Computed values

| crystal | space group | case | theory | remark | result |
|---|---|---|---|---|---|
| polar orthorhombic HfO2 | No. 29 | Ti–Si complex (TiHf–SiHf), charge -3, spin 3/2, about C1 symmetry, nucleus: O with 1 Si at 1.67 Å, 1 Hf at 2.11 Å and 1 Ti at 2.20 Å, 2.2 Å from the atom with the most spin | r2SCAN on HSE06 geometries | a state with opposed spins is lower; the ground state is unsure; the electron may be partly the host's own; the sign means little, as η is near 1 | ¹⁷O CQ -2.79 MHz |
| corundum (Al2O3) | - | Cu–N complex (Cu_i–N_O), charge -1, spin 1/2, about C1 symmetry, nucleus: O with 4 Al at 1.85 to 2.00 Å, 1.9 Å from the atom with the most spin | r2SCAN on HSE06 geometries | this charge is never the stable one | ¹⁷O CQ 2.38 MHz; spin density integrated over the atom's Voronoi cell 0.016 electrons |